{"compound": "monoclinic HfO2", "space_group": "P21/c", "system": "Mo on Hf's site, charge 0, spin 1, about C1 symmetry, nucleus: Hf with 7 O at 2.04 to 2.24 Å, 3.41 Å from the atom with the most spin", "method": "HSE06", "remark": "hardly checked against measurements for such a metal; the isotropic part lacks core polarization", "principal ¹⁷⁷Hf hyperfine value (smallest in size) [MHz]": 4.68, "principal ¹⁷⁷Hf hyperfine value (middle in size) [MHz]": 4.94, "principal ¹⁷⁷Hf hyperfine value (largest in size) [MHz]": 5.58}
{"compound": "Langmuir–Hinshelwood reaction between NH₃* and I* giving NH₂* and HI* on Mo/N-terminated beta-Mo₂N(001)", "method": "harmonic transition-state theory on r2SCAN+rVV10//rev-vdW-DF2", "remark": "the same calculation in rev-vdW-DF2 missed its lab check on barriers; the program warned about an electronic state", "log10 of the forward rate constant in s⁻¹ (200 °C, per site at unit coverages)": -12.7, "log10 of the forward rate constant in s⁻¹ (300 °C, per site at unit coverages)": -8.3, "log10 of the forward rate constant in s⁻¹ (400 °C, per site at unit coverages)": -5.2}
{"compound": "dissociative electron ionisation of an isolated CuF(OH) molecule giving neutral Cu(OH), F⁺ and 2 outgoing electrons", "method": "CCSD(T)//ωB97X-D3(BJ)", "remark": "not checked against measurements", "thermochemical threshold energy at 0 K [eV]": 21.13}
{"compound": "isolated neutral Ru–Ru atom pair", "system": "head-on impact, CM-frame energies, lowest electronic state obtained", "method": "scalar-relativistic ωB97M-V", "remark": "not checked against measurements", "distance of closest approach (at 1 eV) [Å]": 1.674, "distance of closest approach (at 3 eV) [Å]": 1.613, "distance of closest approach (at 10 eV) [Å]": 1.490, "distance of closest approach (at 30 eV) [Å]": 1.330, "distance of closest approach (at 100 eV) [Å]": 1.116, "distance of closest approach (at 300 eV) [Å]": 0.907}
{"compound": "the reaction Ir(acac)3* → Ir(CH3C(O)CC(CH3)O)(acac)2* + H* on Ir(111) precovered with 3.7 NH per nm²", "system": "1.61 nm² cell, acac: acetylacetonate", "method": "r2SCAN+rVV10//rev-vdW-DF2", "remark": "the same calculation in rev-vdW-DF2 missed its lab check on clean surfaces' barriers; the layer rearranges into a higher form than its reference, and a lower one may exist; the search may have missed a lower arrangement of the layer; any barrier to entering the layer is left out", "energy of the transition state relative to the gas-phase reactant [eV]": -1.44}
{"compound": "α-cristobalite SiO2(101) with 4.9 single silanols per nm²", "system": "reaction Y-O-H* + Hf(NMe2)4 → Y-O-Hf(NMe2)3* + HNMe2 (next cycle's ligand exchange; following O-H* + YCp3 → O-Y(C5H5)2* + CpH and then O-Y(C5H5)2* + H2O → O-Y(C5H5)(OH)* + CpH and then O-Y(C5H5)(OH)* + H2O → O-Y(OH)2* + CpH; the grafted Y is bonded to three O and one OH of the surface), 1.63 nm² cell", "method": "RPBE//r2SCAN+rVV10", "remark": "not checked against measurements; a surface group had already gained or lost an atom, unlike in the equation; includes a rearrangement after desorption; other bonds change too; the reference surface relaxed to a lower form; the starting fragment isn't quite the equation's", "desorption energy of the gaseous product [eV]": -1.27}
{"compound": "a 2-atom Pt cluster on bare wurtzite ZnO(10-10)", "system": "lowest form found, unreacted with the surface", "method": "HSE06+D3(BJ)//r2SCAN+rVV10", "remark": "the same calculation in r2SCAN+rVV10 missed its lab check", "binding energy per atom against isolated adatoms (positive if bound) [eV]": 0.50, "energy to detach one atom as an isolated adatom [eV]": 1.01, "binding energy per atom against free atoms (positive if bound) [eV]": 3.28}
{"compound": "RhAl(110)/O-terminated α-quartz SiO₂(0001) coincidence interface with S substituted on Al sites", "system": "one impurity atom per 1.25 nm², near-coincidence match of 10:6 surface cells, in-plane rotation 0°, misfit accommodated by straining SiO₂ 0.9% and -1.1%", "method": "r²SCAN", "remark": "this method missed its lab check; an idealized interface, with no sites tried inside the SiO2; the partner has distorted; a lower structure may exist; the conductor would break within itself first; the fracture surfaces are metastable; the bare oxygen-rich face may have a lower form", "Rice-Wang change in the work of separation per solute atom (negative if embrittling) (solute on the RhAl fracture surface) [eV]": -3.48, "change in the work of separation per area (solute on the RhAl fracture surface) [J/m²]": -0.44}
{"compound": "amorphous indium gallium zinc oxide with an atomic ratio of In:Ga:Zn = 10:1:1", "system": "In atom (bonded to 6 O; to 4 O without the defect; 3.44 Å from the defect) at an O vacancy (charge +2; the missing O was bonded to 3 In; nearest metals In at 1.7 Å, In at 2.3 Å, In at 2.4 Å, In at 3.1 Å and In at 3.3 Å)", "method": "HSE06 on r2SCAN geometries", "remark": "such values missed their lab check, which had only other elements; a learned potential made the glass; includes a lasting rearrangement of the glass", "quadrupole coupling C_Q of ¹¹⁵In [MHz]": -280}
{"compound": "ZnInGaO4", "space_group": "R3m", "system": "Sr on In's site", "method": "r²SCAN", "distance from the Sr atom to its nearest neighbour, O (charge 0) [Å]": 2.40, "displacement of the Sr atom from the lattice site (charge 0) [Å]": 0.06, "distance from the Sr atom to its nearest neighbour, O (charge -1) [Å]": 2.42, "displacement of the Sr atom from the lattice site (charge -1) [Å]": 0.03}
{"compound": "C₂H₆/Ru(101̄5)", "method": "RPBE//rev-vdW-DF2", "remark": "the same calculation in rev-vdW-DF2 missed its lab check", "adsorption energy (negative if bound) [eV]": 0.13, "formation energy (against CH4(g) and H2(g)) [eV]": 0.95}
{"compound": "amorphous indium gallium zinc oxide with an atomic ratio of In:Ga:Zn = 4:2:3", "system": "O atom (neighbours Ga at 1.90 Å (which has 4 O), Zn at 1.96 Å (4 O), In at 2.13 Å (5 O), Zn at 2.14 Å (4 O); 2.1 Å from the defect) at an O vacancy (charge +2; the missing O was bonded to 1 Ga and 2 Zn; nearest metals Zn at 2.0 Å, Ga at 2.1 Å, Zn at 2.3 Å, In at 3.5 Å and Ga at 3.6 Å)", "method": "r²SCAN", "remark": "not checked against measurements; a learned potential made the glass; without the cell's charged background, about 0.2 eV higher per unit of positive charge; with the core hole its sign may differ", "initial-state O 1s binding-energy shift (relative to its element's mean in the defect-free film) [eV]": 0.54, "initial-state O 1s binding-energy shift (relative to the same atom without the defect) [eV]": 1.21}